Compound	Symmetry	Theory	B0 [GPa]
tetragonal Nb5Ni4P4	No. 87	DFT (r2SCAN)	228
monoclinic Ba2Ir2Sn3Zn	No. 8	DFT (r2SCAN)	61
Fe2O(CO3)2	P321	r²SCAN+U	11
CoIr3	P-6m2	DFT (r2SCAN)	327
tetragonal Ca5Hg3	No. 140	DFT (r2SCAN)	32
La2TeI2	R-3m	r²SCAN+rVV10	22
cubic Ca19In8N7	No. 225	DFT (r2SCAN)	51
ZnMnTi(PO4)3	Cc	r²SCAN+U	137